Formula & Case & Functional & Remark & Result \\
\hline
hydroxylated (0001) surface of α-quartz SiO$_{2}$, initially with 9.7 geminal silanol groups nm⁻², after adsorbing 2.8 HF nm⁻² & surface area of 1.44 nm² per cell & HSE06//r2SCAN+rVV10 & - & highest occupied level of the slab (relative to vacuum) -8.63 eV; lowest unoccupied level of the slab (relative to vacuum) -1.58 eV \\
Si(111), with one H on each top Si atom, after replacing 5.2 H per nm² by Br & 1.15 nm² cell & HSE06//r2SCAN+rVV10 & r2SCAN+rVV10 missed its lab check on level shifts & highest occupied level of the slab (relative to vacuum) -5.85 eV; lowest unoccupied level of the slab (relative to vacuum) -4.20 eV \\
amorphous HfO$_{2}$ surface bearing 6.7 OH groups per nm² & inhibitor layer of (dimethylamino)trimethylsilane (bound by SiMe3(NMe2) + H* → SiC3H9* + C2H7N), surface cell area 1.19 nm², 0.8 molecules nm⁻² & r2SCAN+rVV10 & one patch of a glass that a learned potential made; sensitive to the site & highest occupied level of the slab (relative to vacuum) -5.69 eV; lowest unoccupied level of the slab (relative to vacuum) -1.41 eV \\
β-Si$_{3}$N$_{4}$(0001) with NH$_{2}$ and NH coverages of 6.0 and 6.0 nm⁻² & etch step (*N)2HfF2 + H2O(g) → (*N)HfF2(OH) + *NH (H2O breaking the Hf-N back bond; once the site has reacted with 1 HF; Hf in place of the reacting Si atom; the site also has a dative bond to *NH; the site also has a dative bond to *NH2), simulation cell of 1.50 nm² & r2SCAN+rVV10 & - & highest occupied level of the slab (before the step, relative to vacuum) -4.73 eV; lowest unoccupied level of the slab (before the step, relative to vacuum) -0.75 eV; change in the cell's outward dipole (with the products adsorbed, from the surface before the step) -0.44 e Å \\
Si0.5Ge0.5(100), with OH on each dimer's Si and H on its Ge, on alternate sides of the row & etch step (*Ge)(*GeH)(*Si)Si(OH) + H2O(g) → (*Ge)(*GeH)Si(OH)2 + *SiH (H2O breaking the Si-Si back bond), at the Si that starts bonded to O at 1.66, Si at 2.36, Ge at 2.40 and Ge at 2.47 Å, whose 2.36 Å bond breaks, 1.22 nm² cell & r2SCAN+rVV10 & its k-points omit Γ, so the gap may be too wide; one random arrangement of the alloy & highest occupied level of the slab (before the step, relative to vacuum) -4.73 eV; lowest unoccupied level of the slab (before the step, relative to vacuum) -3.24 eV \\
H-terminated Ge(111) (one H per surface Ge atom) & etch step (*Ge)GeH3 + H(g) → *Ge• + GeH4(g) (H• breaking the last Ge-Ge back bond; once the site has reacted with 2 H2), simulation cell of 1.25 nm² & r2SCAN+rVV10 & its k-points omit Γ, so the gap may be too wide; may include the relief of strain in an etched pit & highest occupied level of the slab (after the step, with any gaseous product gone, relative to vacuum) -4.54 eV; lowest unoccupied level of the slab (after the step, with any gaseous product gone, relative to vacuum) -4.23 eV \\
bare GaN(10-10) & etch step SF4(g) → F (on 1 Ga) + SF3 (on 1 Ga and 1 N) (SF4 breaking its S-F bond), 0.99 nm² cell & r2SCAN+rVV10 & - & highest occupied level of the slab (before the step, relative to vacuum) -5.87 eV; lowest unoccupied level of the slab (before the step, relative to vacuum) -3.95 eV; change in the cell's outward dipole (with the products adsorbed, from the surface before the step) -0.55 e Å \\
hydroxylated monoclinic ZrO2(-111), with 4.5 bridging OH per nm² & inhibitor layer of aniline (bound by aniline + OH* → C6H6N* + H2O), 1.33 nm² cell, 0.8 molecules per nm² & r2SCAN+rVV10 & - & highest occupied level of the slab (relative to vacuum) -5.14 eV; lowest unoccupied level of the slab (relative to vacuum) -2.14 eV \\